Calculated properties

C4 Cr2 Hf1 Ta1 (R-3m, #166); AM05; N(E) within ~0.2 eV of E_F 0.728 states/eV per atom; DOS spin polarization near E_F 43.59 %; maximum local spin moment 1.369 Bohr magnetons
Ag1 S2 Te1 (Pmn2_1, #31), +2% (010) biaxial strain, out-of-plane dimension fixed; r2SCAN+SOC (remark: doubtful: the average over energy may be far from the value at the Fermi level itself, and can even change the other way); N(E) within ~0.2 eV of E_F 0.177 states/eV per atom
Cr1 Pt1 Rh6 (P4/mmm, #123); PBEsol+SOC; N(E) within ~0.2 eV of E_F 1.137 states/eV per atom; maximum local spin moment 1.217 Bohr magnetons; largest single-atom μ_orb (magnitude) 0.016 Bohr magnetons
Ge1 Ti3 (Pm-3n, #223); WC; N(E) within ~0.2 eV of E_F 1.484 states/eV per atom